compound  case  functional  CQ(⁶⁹Ga) [MHz]  η  spin density integrated over the atom's Voronoi cell [electrons]  s-orbital spin population in the atom's PAW sphere [electrons]  spin-up minus spin-down p occupation in the atom's PAW sphere [electrons]  Nd↑ − Nd↓ in the atom's PAW sphere [electrons]
hexagonal gallium nitride  boron substitutional on gallium complexed with a gallium monovacancy, charge -1, spin 1, about C1 symmetry, nucleus: Ga with 4 N at 1.93 to 2.00 Å, 2.0 Å from the atom with the most spin  HSE06 hybrid DFT  16.2  0.72  -0.005  -0.005  -0.011  0.008